Computed values

formula & case & method & remark & common logarithm of the net per-site reaction rate in s⁻¹ at 150 °C, competition from other reactions ignored & common logarithm of the net per-site reaction rate in s⁻¹ at 250 °C, competition from other reactions ignored & common logarithm of the net per-site reaction rate in s⁻¹ at 350 °C, competition from other reactions ignored & common logarithm of the net per-site reaction rate in s⁻¹ at 450 °C, competition from other reactions ignored \\
\hline
amorphous SiO2 with 4.1 OH per nm², carrying the product of O-H* + Mo(C6H6)2 → O-Mo(C6H6)(C6H6·H)* & reaction Mo(C6H6)(C6H6·H)* + H2 → MoH(C6H6)(C6H6·H)* + H* (with that H on an atom that held the fragment, and then MoC12H14 leaves to the gas), in-plane cell area 1.45 nm², pressure of the gas 10 Pa & transition-state theory on optB88-vdW//r2SCAN+rVV10 & not checked against measurements; a lower path may exist; an upper limit; one patch of a glass that a learned potential made; the precursor's own reaction is doubtful; the slab has a lower form; with estimated vibrations & -9.7 & -6.2 & -3.9 & -2.2 \\